Bi₂Se₃O₁₀ (C2/c, #15), P on the Se site (3-fold site), 1-in-6 replacement
functional: r²SCAN
substitution energy: -4.0 eV

Sc5SiS4 (I4/m)
functional: GGA-PBEsol
lowest zone-centre optic mode frequency (negative when imaginary): 138.3 cm-1

wolframite-type magnesium molybdate
functional: GGA-PBEsol
heat of formation: -2.4 eV per atom
observed: MgMoO4 (C2/m): formation enthalpy = -1400.1 kJ/mol (298 K)

BaSrCu₂Si₂ (112̄0) (P3̄m1, #164), slab thickness = 4.1 Å
functional: r²SCAN
surface energy per unit area: 0.9 J/m2

Ti2NbAl9 (I4/mmm)
functional: r²SCAN
a-axis length: 3.824 Å
cell parameter along the c axis: 25.74 Å

beta-selenious anhydride (Pmc2₁, #26)
functional: r²SCAN+rVV10
a-axis length: 5.081 Å
cell parameter along the b axis: 4.487 Å
cell parameter along the c axis: 7.329 Å

Mo3VSe8 (P-6m2), neutral Mo vacancy (site 1 of 2), 36-atom cell
functional: HSE06
remark: doubtful
total spin magnetic moment of the cell: 6.778 μB

RhPd₄Ni₄ (I4/mmm, #139)
functional: r²SCAN
volume: 13 A^3/atom

BaRuPtO₆ (P312, #149), neutral Cu interstitial, 27-site supercell
functional: r²SCAN
largest host-atom relaxation distance: 0.314 Å

In₈Te₃Se₄S (Pm, #6), neutral S antisite on the Te site (site 1 of 3), 32-site supercell
functional: HSE06+D3(BJ)
theoretical widest gap in the density of states around EF: 1.036 eV
theoretical highest occupied to lowest unoccupied eigenvalue gap: 1.036 eV

K2HfPoO6 (Fm-3m), Ta substituting for Hf, 1 in 4
functional: PET-MAD-S 1.6 (machine-learned potential)
substitution energy: 0.2 eV

Hf₂MoRu (110) (P4/mmm, #123), slab thickness = 4.6 Å
functional: HSEsol
E_vac − EF: 4.0 eV